Crystal	Space group	System	Functional	Remark	Result
LaTh2Sc	P4/mmm	(111) surface	DFT-r2SCAN	on (111), C next to La, Sc and Th, H to Sc and Th	kinetic barrier to dissociative adsorption of CH4 gas with the r2SCAN meta-GGA 0.72 eV; ΔE‡_diss(CH4*, r²SCAN) 0.85 eV; energy of the CH4 dissociation transition state with the r2SCAN functional 0.72 eV; adsorption energy ΔE_ads of CH4 dissociated into neighboring fragments, calculated with r2SCAN -0.89 eV
La4Ni3IrAl4(101) slab	Pm, monoclinic	-	DFT-r2SCAN	on the LaNi side of (101), C next to La, H to La and Ni	kinetic barrier to dissociative adsorption of CH4 gas with the r2SCAN meta-GGA 0.59 eV; ΔE‡_diss(CH4*, r²SCAN) 0.75 eV; energy of the CH4 dissociation transition state with the r2SCAN functional 0.59 eV
Sr7Ta2O12	R32	(01-12) surface	DFT-r2SCAN	on (01−12), C next to Sr, H to O and Sr	kinetic barrier to dissociative adsorption of CH4 gas with the r2SCAN meta-GGA 0.42 eV; ΔE‡_diss(CH4*, r²SCAN) 0.66 eV; energy of the CH4 dissociation transition state with the r2SCAN functional 0.42 eV
Ir2Be2Zn(001) slab	I4/mmm, tetragonal	-	DFT-r2SCAN	on (001), C next to Be, H to Be and Ir	kinetic barrier to dissociative adsorption of CH4 gas with the r2SCAN meta-GGA 1.29 eV; energy of the CH4 dissociation transition state with the r2SCAN functional 1.29 eV
InTh5Te4(001) slab	P2/m, monoclinic	-	DFT-r2SCAN	on the first side of (001), next to Th	kinetic barrier to dissociative adsorption of CH4 gas with the r2SCAN meta-GGA 0.51 eV; ΔE‡_diss(CH4*, r²SCAN) 0.72 eV; energy of the CH4 dissociation transition state with the r2SCAN functional 0.51 eV; adsorption energy ΔE_ads of CH4 dissociated into neighboring fragments, calculated with r2SCAN -0.96 eV
LaWN2(112) slab	Pnma, orthorhombic	-	DFT-r2SCAN	on (112), C next to La and W, H to W	kinetic barrier to dissociative adsorption of CH4 gas with the r2SCAN meta-GGA 0.23 eV; ΔE‡_diss(CH4*, r²SCAN) 0.43 eV; energy of the CH4 dissociation transition state with the r2SCAN functional 0.23 eV
HfSn2O6	P42/mnm	(110) surface	DFT-r2SCAN	on (110), C next to Hf, H to Hf and O	kinetic barrier to dissociative adsorption of CH4 gas with the r2SCAN meta-GGA 0.45 eV; ΔE‡_diss(CH4*, r²SCAN) 0.80 eV; energy of the CH4 dissociation transition state with the r2SCAN functional 0.45 eV
perovskite YTiO3(010) slab	-	-	DFT-r2SCAN	on (010), C next to Y, H to O and Y	kinetic barrier to dissociative adsorption of CH4 gas with the r2SCAN meta-GGA 0.92 eV; ΔE‡_diss(CH4*, r²SCAN) 1.09 eV; energy of the CH4 dissociation transition state with the r2SCAN functional 0.92 eV
Hf2Nb3CuSi3	Pnma	(101) surface	DFT-r2SCAN	on (101), next to Hf and Nb	kinetic barrier to dissociative adsorption of CH4 gas with the r2SCAN meta-GGA 0.41 eV; ΔE‡_diss(CH4*, r²SCAN) 0.68 eV; energy of the CH4 dissociation transition state with the r2SCAN functional 0.41 eV; adsorption energy ΔE_ads of CH4 dissociated into neighboring fragments, calculated with r2SCAN -0.22 eV
Y5Ru3(211) slab	P4/ncc, tetragonal	-	DFT-r2SCAN	on (211), C next to Ru and Y, H to Ru	kinetic barrier to dissociative adsorption of CH4 gas with the r2SCAN meta-GGA 0.20 eV; ΔE‡_diss(CH4*, r²SCAN) 0.45 eV; energy of the CH4 dissociation transition state with the r2SCAN functional 0.20 eV
Nb2O3(10-11) slab	R-3, rhombohedral	-	DFT-r2SCAN	on (10−11), next to Nb	kinetic barrier to dissociative adsorption of CH4 gas with the r2SCAN meta-GGA 0.77 eV; ΔE‡_diss(CH4*, r²SCAN) 1.00 eV; energy of the CH4 dissociation transition state with the r2SCAN functional 0.77 eV; adsorption energy ΔE_ads of CH4 dissociated into neighboring fragments, calculated with r2SCAN 0.09 eV
CaMgSi2N4(010) slab	Pc, monoclinic	-	DFT-r2SCAN	on (010), C next to Ca, H to Ca and N	kinetic barrier to dissociative adsorption of CH4 gas with the r2SCAN meta-GGA 0.55 eV; ΔE‡_diss(CH4*, r²SCAN) 0.72 eV; energy of the CH4 dissociation transition state with the r2SCAN functional 0.55 eV
Hf2Nb3Al2Si2(101) slab	Pnma, orthorhombic	-	DFT-r2SCAN	on (101), next to Hf and Nb	kinetic barrier to dissociative adsorption of CH4 gas with the r2SCAN meta-GGA 0.18 eV; ΔE‡_diss(CH4*, r²SCAN) 0.51 eV; energy of the CH4 dissociation transition state with the r2SCAN functional 0.18 eV
Y2RuRh(110) slab	Fm-3m, cubic	-	DFT-r2SCAN	on (110), C next to Ru and Y, H to Ru	kinetic barrier to dissociative adsorption of CH4 gas with the r2SCAN meta-GGA 0.00 eV; ΔE‡_diss(CH4*, r²SCAN) 0.12 eV; energy of the CH4 dissociation transition state with the r2SCAN functional 0.00 eV
LaTh(001) slab	P4/mmm, tetragonal	-	DFT-r2SCAN	on the La side of (001), next to La	kinetic barrier to dissociative adsorption of CH4 gas with the r2SCAN meta-GGA 0.87 eV; ΔE‡_diss(CH4*, r²SCAN) 0.94 eV; energy of the CH4 dissociation transition state with the r2SCAN functional 0.87 eV
V2WSi	P42/mmc	(001) surface	DFT-r2SCAN	on (001), next to W	kinetic barrier to dissociative adsorption of CH4 gas with the r2SCAN meta-GGA 0.04 eV; ΔE‡_diss(CH4*, r²SCAN) 0.29 eV; energy of the CH4 dissociation transition state with the r2SCAN functional 0.04 eV
Sr3TiO5(101) slab	P4/ncc, tetragonal	-	DFT-r2SCAN	on (101), C next to Sr, H to O and Sr	kinetic barrier to dissociative adsorption of CH4 gas with the r2SCAN meta-GGA 0.61 eV; ΔE‡_diss(CH4*, r²SCAN) 0.84 eV; energy of the CH4 dissociation transition state with the r2SCAN functional 0.61 eV
Mg2RhCu3(0001) slab	R-3m, rhombohedral	-	DFT-r2SCAN	on the Mg side of (0001), next to Rh	kinetic barrier to dissociative adsorption of CH4 gas with the r2SCAN meta-GGA 0.64 eV; ΔE‡_diss(CH4*, r²SCAN) 0.74 eV; energy of the CH4 dissociation transition state with the r2SCAN functional 0.64 eV
Be12Hf13Te12	Pmmn	(001) surface	DFT-r2SCAN	on (001), next to Hf	kinetic barrier to dissociative adsorption of CH4 gas with the r2SCAN meta-GGA 0.21 eV; ΔE‡_diss(CH4*, r²SCAN) 0.49 eV; energy of the CH4 dissociation transition state with the r2SCAN functional 0.21 eV; adsorption energy ΔE_ads of CH4 dissociated into neighboring fragments, calculated with r2SCAN -1.28 eV
Na18Ca2Mg20RhBi19	P4	(001) surface	DFT-r2SCAN	on the Na side of (001), next to Rh	kinetic barrier to dissociative adsorption of CH4 gas with the r2SCAN meta-GGA 0.56 eV; ΔE‡_diss(CH4*, r²SCAN) 0.66 eV; energy of the CH4 dissociation transition state with the r2SCAN functional 0.56 eV
Sr6ZrO8	Fm-3m	(111) surface	DFT-r2SCAN	on (111), C nearest to Sr, H to O	kinetic barrier to dissociative adsorption of CH4 gas with the r2SCAN meta-GGA 0.20 eV